Computed values

Calculations on an O vacancy (charge +1; the missing O was bonded to 3 In and 1 Ga; nearest metals In at 2.0 Å, In at 2.3 Å, In at 2.5 Å, Ga at 2.7 Å and Zn at 3.5 Å) in low-density a-InGaZnO4 (ρ = 4.75 g/cm³) with DFT-HSE06 (remark: not checked against measurements; a learned potential made the glass) yield an energy measured from the midpoint of the two neighbouring charge states' energies (never thermodynamically stable if positive) of 0.30 eV.

Calculations on an O vacancy (charge +1; the missing O was bonded to 2 In and 2 Zn; nearest metals Zn at 2.0 Å, In at 2.0 Å, In at 2.1 Å, Zn at 2.2 Å and Zn at 3.1 Å) in amorphous In-Ga-Zn oxide (In:Ga:Zn = 5:1:6) with DFT-HSE06 (remark: not checked against measurements; a learned potential made the glass; it may ionize in a larger cell) yield an energy measured from the midpoint of the two neighbouring charge states' energies (never thermodynamically stable if positive) of 1.59 eV.

With DFT-HSE06, we obtain for an O vacancy (charge +1; the missing O was bonded to 1 In, 1 Ga and 2 Zn; nearest metals Zn at 1.9 Å, Zn at 1.9 Å, In at 2.2 Å, Ga at 2.9 Å and Ga at 3.6 Å) in amorphous phase of In-Ga-Zn-O with 1:1:2 cation stoichiometry (remark: not checked against measurements; a learned potential made the glass; it may ionize in a larger cell) an energy measured from the midpoint of the two neighbouring charge states' energies (never thermodynamically stable if positive) of 0.48 eV.

With DFT-HSE06, we obtain for an O vacancy holding one H (charge 0; as H on metal; the missing O was bonded to 1 Ga and 2 Zn; nearest metals Ga at 1.6 Å, Zn at 1.7 Å, Zn at 2.3 Å, Ga at 3.2 Å and Ga at 3.4 Å) in amorphous oxide of Ga and Zn in the atomic ratio 1:1 (remark: not checked against measurements; a learned potential made the glass) an energy measured from the midpoint of the two neighbouring charge states' energies (never thermodynamically stable if positive) of 1.36 eV.

Calculations on an O vacancy (charge +1; the missing O was bonded to 3 Ga; nearest metals Ga at 1.7 Å, Ga at 1.9 Å, Ga at 2.6 Å, Ga at 3.4 Å and Zn at 3.4 Å) in amorphous phase of In-Ga-Zn-O with 1:2:1 cation stoichiometry with DFT-HSE06 (remark: not checked against measurements; a learned potential made the glass) yield an energy measured from the midpoint of the two neighbouring charge states' energies (never thermodynamically stable if positive) of 0.86 eV.

With DFT-HSE06, we obtain for an O vacancy holding one H (charge 0; as H on metal; the missing O was bonded to 1 In, 1 Ga and 1 Zn; nearest metals Ga at 1.9 Å, In at 2.0 Å, Zn at 2.3 Å, In at 2.8 Å and Ga at 3.0 Å) in amorphous phase of In-Ga-Zn-O with 3:2:1 cation stoichiometry (remark: not checked against measurements; a learned potential made the glass; it may ionize in a larger cell) an energy measured from the midpoint of the two neighbouring charge states' energies (never thermodynamically stable if positive) of 0.78 eV.

With DFT-HSE06, we obtain for an O vacancy holding two H (charge +1; as H2; the missing O was bonded to 3 Ga; nearest metals Ga at 1.8 Å, Ga at 2.2 Å, Ga at 2.3 Å, Ga at 3.3 Å and In at 3.4 Å) in amorphous In-Ga oxide (In:Ga = 1:1) (remark: not checked against measurements; a learned potential made the glass; it may ionize in a larger cell) an energy measured from the midpoint of the two neighbouring charge states' energies (never thermodynamically stable if positive) of 1.74 eV.

Calculations on an O vacancy (charge +1; the missing O was bonded to 1 In and 2 Ga; nearest metals Ga at 1.5 Å, Ga at 1.8 Å, In at 2.2 Å, Ga at 3.4 Å and In at 3.4 Å) in amorphous In-Ga-Zn oxide (In:Ga:Zn = 1:4:1) with DFT-HSE06 (remark: not checked against measurements; a learned potential made the glass) yield an energy measured from the midpoint of the two neighbouring charge states' energies (never thermodynamically stable if positive) of 0.91 eV.

With DFT-HSE06, we obtain for an O vacancy holding two H (charge +1; as two H on metals; the missing O was bonded to 2 In and 2 Zn; nearest metals Zn at 2.1 Å, In at 2.3 Å, In at 2.5 Å, In at 3.0 Å and Zn at 3.3 Å) in amorphous In-Zn oxide (In:Zn = 2:1) (remark: not checked against measurements; a learned potential made the glass; the structure isn't a minimum in HSE06) an energy measured from the midpoint of the two neighbouring charge states' energies (never thermodynamically stable if positive) of 2.91 eV.

Calculations on an O vacancy (charge +1; the missing O was bonded to 3 In; nearest metals In at 2.1 Å, In at 2.1 Å, In at 2.1 Å, Ga at 3.5 Å and In at 3.8 Å) in amorphous phase of In-Ga-Zn-O with 3:1:1 cation stoichiometry with DFT-HSE06 (remark: not checked against measurements; a learned potential made the glass) yield an energy measured from the midpoint of the two neighbouring charge states' energies (never thermodynamically stable if positive) of 1.11 eV.

Calculations on an O vacancy holding one H (charge 0; as H on metal; the missing O was bonded to 2 In and 1 Ga; nearest metals Ga at 1.9 Å, In at 2.2 Å, In at 2.3 Å, In at 3.4 Å and In at 3.5 Å) in amorphous oxide of In and Ga in the atomic ratio 2:1 with DFT-HSE06 (remark: not checked against measurements; a learned potential made the glass) yield an energy measured from the midpoint of the two neighbouring charge states' energies (never thermodynamically stable if positive) of 0.65 eV.

With DFT-HSE06, we obtain for an O vacancy (charge +1; the missing O was bonded to 1 In and 2 Ga; nearest metals Ga at 1.7 Å, In at 2.1 Å, Ga at 2.5 Å, In at 3.1 Å and Ga at 3.6 Å) in amorphous oxide of In and Ga in the atomic ratio 1:2 (remark: not checked against measurements; a learned potential made the glass) an energy measured from the midpoint of the two neighbouring charge states' energies (never thermodynamically stable if positive) of 0.64 eV.

With DFT-HSE06, we obtain for an O vacancy (charge +1; the missing O was bonded to 4 Zn; nearest metals Zn at 1.8 Å, Zn at 1.9 Å, Zn at 2.0 Å, Zn at 2.5 Å and Zn at 3.2 Å) in amorphous oxide of In and Zn in the atomic ratio 1:5 (remark: not checked against measurements; a learned potential made the glass) an energy measured from the midpoint of the two neighbouring charge states' energies (never thermodynamically stable if positive) of 0.48 eV.

With DFT-HSE06, we obtain for an O vacancy (charge +1; the missing O was bonded to 2 In and 1 Zn; nearest metals In at 1.9 Å, In at 2.0 Å, Zn at 2.1 Å, Zn at 3.4 Å and Zn at 3.4 Å) in amorphous oxide of In and Zn in the atomic ratio 1:1 (remark: not checked against measurements; a learned potential made the glass; it may ionize in a larger cell) an energy measured from the midpoint of the two neighbouring charge states' energies (never thermodynamically stable if positive) of 0.41 eV.

With DFT-HSE06, we obtain for an O vacancy (charge +1; the missing O was bonded to 2 In and 1 Zn; nearest metals Zn at 1.7 Å, In at 2.1 Å, In at 2.1 Å, Zn at 2.9 Å and Zn at 3.2 Å) in amorphous oxide of In and Zn in the atomic ratio 1:2 (remark: not checked against measurements; a learned potential made the glass) an energy measured from the midpoint of the two neighbouring charge states' energies (never thermodynamically stable if positive) of 0.24 eV.

Calculations on an O vacancy (charge +1; the missing O was bonded to 4 Zn; nearest metals Zn at 1.9 Å, Zn at 2.0 Å, Zn at 2.8 Å, Zn at 2.9 Å and Zn at 3.2 Å) in amorphous phase of In-Ga-Zn-O with 1:3:6 cation stoichiometry with DFT-HSE06 (remark: not checked against measurements; a learned potential made the glass) yield an energy measured from the midpoint of the two neighbouring charge states' energies (never thermodynamically stable if positive) of 0.48 eV.

With DFT-HSE06, we obtain for an O vacancy (charge +1; the missing O was bonded to 3 In; nearest metals In at 2.0 Å, In at 2.1 Å, In at 2.5 Å, In at 3.4 Å and In at 3.7 Å) in amorphous In2O3 (remark: not checked against measurements; a learned potential made the glass) an energy measured from the midpoint of the two neighbouring charge states' energies (never thermodynamically stable if positive) of 0.77 eV.

Calculations on an O vacancy (charge +1; the missing O was bonded to 2 In and 2 Zn; nearest metals In at 1.8 Å, Zn at 1.8 Å, Zn at 2.4 Å, In at 2.4 Å and Zn at 3.7 Å) in amorphous phase of In-Ga-Zn-O with 2:1:3 cation stoichiometry with DFT-HSE06 (remark: not checked against measurements; a learned potential made the glass; it may ionize in a larger cell) yield an energy measured from the midpoint of the two neighbouring charge states' energies (never thermodynamically stable if positive) of 0.65 eV.

With DFT-HSE06, we obtain for an O vacancy (charge +1; the missing O was bonded to 1 Ga and 2 Zn; nearest metals Zn at 1.4 Å, Ga at 1.8 Å, Zn at 3.0 Å, Zn at 3.3 Å and Ga at 3.4 Å) in amorphous oxide of Ga and Zn in the atomic ratio 1:2 (remark: not checked against measurements; a learned potential made the glass) an energy measured from the midpoint of the two neighbouring charge states' energies (never thermodynamically stable if positive) of 0.59 eV.

With DFT-HSE06, we obtain for an O vacancy holding two H (charge +1; as two H on metals; the missing O was bonded to 1 In, 1 Ga and 2 Zn; nearest metals Ga at 1.7 Å, Zn at 1.9 Å, Zn at 2.3 Å, In at 2.8 Å and Zn at 3.5 Å) in amorphous phase of In-Ga-Zn-O with 1:3:2 cation stoichiometry (remark: not checked against measurements; a learned potential made the glass) an energy measured from the midpoint of the two neighbouring charge states' energies (never thermodynamically stable if positive) of 2.13 eV.

With DFT-HSE06, we obtain for an O vacancy (charge +1; the missing O was bonded to 3 Ga; nearest metals Ga at 1.9 Å, Ga at 2.1 Å, Ga at 2.4 Å, Ga at 2.8 Å and Zn at 3.1 Å) in amorphous oxide of Ga and Zn in the atomic ratio 2:1 (remark: not checked against measurements; a learned potential made the glass) an energy measured from the midpoint of the two neighbouring charge states' energies (never thermodynamically stable if positive) of 0.78 eV.

Calculations on an O vacancy (charge +1; the missing O was bonded to 4 Ga; nearest metals Ga at 1.9 Å, Ga at 2.2 Å, Ga at 2.3 Å, Ga at 2.4 Å and Ga at 3.5 Å) in amorphous In-Ga oxide (In:Ga = 1:5) with DFT-HSE06 (remark: not checked against measurements; a learned potential made the glass; it may ionize in a larger cell) yield an energy measured from the midpoint of the two neighbouring charge states' energies (never thermodynamically stable if positive) of 0.46 eV.

Calculations on an O vacancy (charge +1; the missing O was bonded to 3 Ga; nearest metals Ga at 1.7 Å, Ga at 1.7 Å, Ga at 1.9 Å, Ga at 3.2 Å and Zn at 3.3 Å) in amorphous oxide of Ga and Zn in the atomic ratio 5:1 with DFT-HSE06 (remark: not checked against measurements; a learned potential made the glass) yield an energy measured from the midpoint of the two neighbouring charge states' energies (never thermodynamically stable if positive) of 0.85 eV.

Calculations on an O vacancy (charge +1; the missing O was bonded to 2 In and 1 Ga; nearest metals Ga at 2.0 Å, In at 2.3 Å, In at 2.7 Å, Zn at 3.6 Å and Ga at 3.8 Å) in amorphous phase of In-Ga-Zn-O with 10:1:1 cation stoichiometry with DFT-HSE06 (remark: not checked against measurements; a learned potential made the glass) yield an energy measured from the midpoint of the two neighbouring charge states' energies (never thermodynamically stable if positive) of 1.73 eV.

With DFT-HSE06, we obtain for an O vacancy (charge +1; the missing O was bonded to 1 In and 3 Zn; nearest metals Zn at 1.9 Å, Zn at 2.0 Å, Zn at 2.1 Å, In at 2.2 Å and Zn at 3.1 Å) in amorphous oxide of In and Zn in the atomic ratio 1:3 (remark: not checked against measurements; a learned potential made the glass; it may ionize in a larger cell) an energy measured from the midpoint of the two neighbouring charge states' energies (never thermodynamically stable if positive) of 1.40 eV.